DFT results

crystal	space group	case	theory	remark	result
alpha-Al2O3	R-3c	N on O's site next to N on O's site, charge 0, atom: Al with 4 O at 1.80 to 2.19 Å and 2 N at 1.82 to 1.95 Å, 1.8 Å from the defect	HSE06 ΔSCF on r2SCAN geometries	such values missed their lab check, which had only other elements	ΔE<sub>B</sub>(Al 2p) relative to the perfect crystal -0.85 eV
aluminum nitride	-	carbon interstitial (C<sub>i</sub>), charge +2, atom: Al with 4 N at 1.87 to 2.18 Å, 1 C at 1.92 Å and 3 Al at 2.63 to 2.64 Å, 1.9 Å from the defect	r2SCAN ΔSCF	such values missed their lab check, which had only other elements	ΔE<sub>B</sub>(Al 2p) relative to the perfect crystal 1.09 eV; initial-state component of the aluminum 2p XPS chemical shift, referenced to the defect-free host 1.14 eV; final-state contribution to the Al 2p core-level shift relative to the perfect crystal -0.05 eV
Al2O3 on Al0.25Ga0.75N(0001)	-	Al atom (bonded to 4 O at 1.71 to 1.81 Å; 2.5 Å from the defect's centre; 4.2 Å into the amorphous Al2O3 from the interface at the N face (000-1) of Al0.25Ga0.75N) at an O vacancy (charge +1; spin moment 1 μB; 3.2 Å into the amorphous Al2O3 from the interface at the N face (000-1) of Al0.25Ga0.75N) in a stack	r2SCAN ΔSCF on HSE06 geometries	atoms' shifts narrowly missed their lab check; one small model of the interface; the glass has partly ordered; the mean of any spin-split line; the frozen core made Al's shifts 12% off in test molecules	XPS binding-energy shift of Al 2p from the same atom's defect-free value 0.15 eV